DFT results

| formula | theory | remark | result |
|---|---|---|---|
| cubic TiN(100) grown on hexagonal AlB2(10-12) | r2SCAN+rVV10 | - | work of separation W_sep 1.94 J m⁻²; minimum distance across the interface d_min 1.53 Å; contact potential difference -2.15 eV |
| 1L-antimonene on a Sn(100) electrode | r2SCAN+rVV10 with HSE06 band edges | this method failed a lab check: a barrier's change between two contacts, against spectra | n-SBH 0.720 eV; p-SBH 0.750 eV |